Simulation summary

* Cu2ZnMnTe4 [I-42m], at 300 K: r2SCAN+rVV10 frequency at which the normalised accumulated lattice thermal conductivity reaches 50% 28 cm^-1, frequency at which the normalised accumulated lattice thermal conductivity reaches 90% 73 cm^-1
* Sr2Bi2Se5 [P-3m1], at 300 K: r2SCAN+rVV10 frequency at which the normalised accumulated lattice thermal conductivity reaches 50% 40 cm^-1, frequency at which the normalised accumulated lattice thermal conductivity reaches 90% 120 cm^-1
* BeO [P42/mnm], at 600 K: DFT-r2SCAN frequency at which the normalised accumulated lattice thermal conductivity reaches 50% 280 cm^-1, frequency at which the normalised accumulated lattice thermal conductivity reaches 90% 502 cm^-1
* PbK2P4O12 [I-4], absolute temperature 300 K: DFT-r2SCAN frequency at which the normalised accumulated lattice thermal conductivity reaches 50% 38 cm^-1, frequency at which the normalised accumulated lattice thermal conductivity reaches 90% 490 cm^-1
* TaScNi2O6 [R3], absolute temperature 600 K: r2SCAN+U frequency at which the normalised accumulated lattice thermal conductivity reaches 50% 61 cm^-1, frequency at which the normalised accumulated lattice thermal conductivity reaches 90% 128 cm^-1
* AuSbTe [C2/c], at 300 K: r2SCAN+rVV10 frequency at which the normalised accumulated lattice thermal conductivity reaches 50% 30 cm^-1, frequency at which the normalised accumulated lattice thermal conductivity reaches 90% 56 cm^-1
* Zn2FeP2O8 [P-1], absolute temperature 300 K: r2SCAN+U frequency at which the normalised accumulated lattice thermal conductivity reaches 50% 56 cm^-1, frequency at which the normalised accumulated lattice thermal conductivity reaches 90% 162 cm^-1
* thorium(IV) phosphide [I-43d], absolute temperature 300 K: DFT-r2SCAN frequency at which the normalised accumulated lattice thermal conductivity reaches 50% 55 cm^-1, frequency at which the normalised accumulated lattice thermal conductivity reaches 90% 112 cm^-1